Mg3Al2O6 (R3m), +0.8% biaxial strain in the (0001) plane by PET-MAD-S 1.6 (machine-learned potential) -> E(ε) − E(0) 1.394 meV atom⁻¹, average of the two in-plane principal stresses (tension taken as positive) 2.634 GPa
GeSi5 (C2/m), +3.6% biaxial strain in the (100) plane, other dimensions held by PET-OMat-S (machine-learned potential) -> E(ε) − E(0) 30.36 meV atom⁻¹, average of the two in-plane principal stresses (tension taken as positive) 6.100 GPa
GaSe, sheet, ε_biax = -1% in plane by PET-OMat-S (machine-learned potential) -> E(ε) − E(0) 1.796 meV atom⁻¹, average in-plane stress (tensile positive) -0.927 N/m
Pb2ZrTiO6 (Pmm2), +1% isotropic strain within the (010) plane by LDA -> E(ε) − E(0) 1.728 meV atom⁻¹, average of the two in-plane principal stresses (tension taken as positive) 2.047 GPa
wurtzite BeTe (P63mc), -2.25% biaxial strain in the (0001) plane, other dimensions held by PET-OMat-S (machine-learned potential) -> E(ε) − E(0) 11.00 meV atom⁻¹, average of the two in-plane principal stresses (tension taken as positive) -3.627 GPa
cubic SrTiO3, +0.75% isotropic strain within the (001) plane by PBEsol -> E(ε) − E(0) 1.429 meV atom⁻¹, average of the two in-plane principal stresses (tension taken as positive) 2.813 GPa
Mg5ZnO6 (C2/m), +1.5% shear, axes [001] and [010] by PET-OMAD-S (machine-learned potential) -> E(ε) − E(0) 0.573 meV atom⁻¹, τ 1.280 GPa
SnGeSi4 (Cm), +1.6% [100] uniaxial strain by r2SCAN -> E(ε) − E(0) 3.054 meV atom⁻¹, uniaxial normal stress (compression negative) 2.535 GPa
CoNiO2 (P2/m), +1.6% isotropic strain within the (100) plane by PET-OMat-S (machine-learned potential) (remark: doubtful) -> E(ε) − E(0) 4.625 meV atom⁻¹, average of the two in-plane principal stresses (tension taken as positive) 4.692 GPa
PdAuSn8 (C222), -0.8% uniaxial strain along [010] by MACE-MPA-0 (machine-learned potential) -> E(ε) − E(0) 0.212 meV atom⁻¹, uniaxial normal stress (compression negative) -0.337 GPa
zinc blende BP (F-43m), under uniaxial strain of -3% in the [110] direction, other dimensions fixed by PBE+D3 (remark: doubtful) -> E(ε) − E(0) 13.84 meV atom⁻¹, uniaxial normal stress (compression negative) -13.16 GPa
HfSSe (P3m1), +3% isotropic strain within the (0001) plane by r²SCAN+D3(BJ)-ATM -> E(ε) − E(0) 20.25 meV atom⁻¹, average of the two in-plane principal stresses (tension taken as positive) 4.305 GPa
SnPbCd2Zn4Te8 (Pm), +2.4% isotropic strain within the (010) plane by r2SCAN -> E(ε) − E(0) 5.780 meV atom⁻¹, average of the two in-plane principal stresses (tension taken as positive) 1.230 GPa
wurtzite BeO (P63mc), -1.6% [0001] uniaxial strain by PBEsol+D3(BJ) -> E(ε) − E(0) 2.527 meV atom⁻¹, uniaxial normal stress (compression negative) -7.179 GPa
Hf2Zr2TiN5 (R-3m), -0.5% isotropic strain within the (0001) plane by SevenNet-l3i5 (machine-learned potential) -> E(ε) − E(0) 0.749 meV atom⁻¹, average of the two in-plane principal stresses (tension taken as positive) -2.089 GPa
V3B2 (P4/mbm), +1.5% shear, axes [001] and [100] by PET-MAD-S 1.6 (machine-learned potential) -> E(ε) − E(0) 1.299 meV atom⁻¹, τ 2.876 GPa